Simulation summary

At the r2SCAN level, TaMo2GaB4 (Pmmm) shows a shear modulus μ of 102.8 GPa and a modulus of elasticity in tension of 274 GPa. According to r2SCAN, Ca2NiN2 (I4/mmm, no. 139) has a shear modulus μ of 54 GPa and a modulus of elasticity in tension of 135 GPa. According to r2SCAN+U, Mg2FeOsO6 (R3, no. 146) has a shear modulus μ of 90 GPa and a modulus of elasticity in tension of 233 GPa. At the r2SCAN level, VWB2 (I41md) shows a shear modulus μ of 241 GPa and a modulus of elasticity in tension of 580 GPa. According to r2SCAN, MnN (manganese mononitride) (F-43m, no. 216) has a shear modulus μ of 38 GPa and a modulus of elasticity in tension of 107 GPa. According to r2SCAN+rVV10, MgBe8C3N2 (P-3m1, no. 164) has a shear modulus μ of 212 GPa and a modulus of elasticity in tension of 471 GPa. According to r2SCAN, Ba4TiIr2O12 (R-3m, no. 166) has a shear modulus μ of 22 GPa and a modulus of elasticity in tension of 61 GPa. According to r2SCAN, CsFe2P4 (Fddd) has a shear modulus μ of 44 GPa and a modulus of elasticity in tension of 105 GPa. According to r2SCAN+U, GeVO4 (P-1) has a shear modulus μ of 129 GPa and a modulus of elasticity in tension of 331 GPa. At the r2SCAN level, Cr5CoGa2 (P4/mmm, no. 123) shows a shear modulus μ of 95 GPa and a modulus of elasticity in tension of 209 GPa. According to r2SCAN+rVV10, Ag12CuAu3Te6S2 (R32, no. 155) has a shear modulus μ of 14 GPa and a modulus of elasticity in tension of 39 GPa. According to r2SCAN, TiV6Ga (F4132, no. 210) has a shear modulus μ of 50 GPa and a modulus of elasticity in tension of 131 GPa. At the r2SCAN level, Co4Ni4Pd (I4/mmm, no. 139) shows a shear modulus μ of 97 GPa and a modulus of elasticity in tension of 252 GPa. At the PBEsol level, ScVN2 (Fd-3m, no. 227) shows a shear modulus μ of 183 GPa and a modulus of elasticity in tension of 445 GPa. At the r2SCAN level, RbNbO3 (rubidium niobate) (Fd-3m, no. 227) shows a shear modulus μ of 88 GPa and a modulus of elasticity in tension of 217 GPa. At the r2SCAN+U level, TiV2O6 (Pmn21, no. 31) shows a shear modulus μ of 106 GPa and a modulus of elasticity in tension of 272 GPa. At the r2SCAN level, L21 Co2MnAl shows a shear modulus μ of 118 GPa and a modulus of elasticity in tension of 296 GPa. According to r2SCAN, Ti2MnN (P63/mmc, no. 194) has a shear modulus μ of 103 GPa and a modulus of elasticity in tension of 245 GPa. At the r2SCAN level, CaLaMgTaO6 (P-1, no. 2) shows a shear modulus μ of 84 GPa and a modulus of elasticity in tension of 214 GPa. According to r2SCAN+rVV10, Sc8Zr3S13 (P-1) has a shear modulus μ of 58 GPa and a modulus of elasticity in tension of 145 GPa. At the r2SCAN level, Ti2FeRh2Sn2 (R3m) shows a shear modulus μ of 64 GPa and a modulus of elasticity in tension of 166 GPa. According to r2SCAN+U, TiV3O8 (P1, no. 1) has a shear modulus μ of 62 GPa and a modulus of elasticity in tension of 166 GPa. According to r2SCAN, Th11Os14Ta4B2O20 (P4/mmm, no. 123) has a shear modulus μ of 110 GPa and a modulus of elasticity in tension of 286 GPa. According to r2SCAN, hollandite-type BaRu6O12 has a shear modulus μ of 51.7 GPa and a modulus of elasticity in tension of 139 GPa.